First-principles data

* zinc-blende CdS, +3% equibiaxial strain in (001): PBE lowest optical phonon at the zone centre (negative if imaginary) 201.1 cm⁻¹
* tetragonal TaAs (I4₁md, no. 109), -1.5% equibiaxial strain in (001): PBE lowest optical phonon at the zone centre (negative if imaginary) 121.6 cm⁻¹
* O1-NiO₂ (P3̄m1, no. 164), +0.75% equibiaxial strain in (0001): r²SCAN+rVV10 lowest optical phonon at the zone centre (negative if imaginary) 529.2 cm⁻¹
* trigonal ordered Hg₀.₅Zn₀.₅S₀.₅Se₀.₅ (P3m1, no. 156): r2SCAN lowest optical phonon at the zone centre (negative if imaginary) 14.73 cm⁻¹
* GeSi2 (I-4m2), -1% biaxial strain in the (001) plane: PBEsol lowest optical phonon at the zone centre (negative if imaginary) 91.57 cm⁻¹
* tetragonal Ga₄NP₃ (P4̄m2, no. 115), shear strain of +2.25% between the [100] and [001] directions: r2SCAN lowest optical phonon at the zone centre (negative if imaginary) 89.65 cm⁻¹
* rhombohedral In₅NAs₄ (R3m, no. 160): MACE-MPA-0 (machine-learned potential) lowest optical phonon at the zone centre (negative if imaginary) 28.88 cm⁻¹
* tetragonal KLaHf₂O₆ (I4̄2m, no. 121): PBEsol lowest optical phonon at the zone centre (negative if imaginary) -90.73 cm⁻¹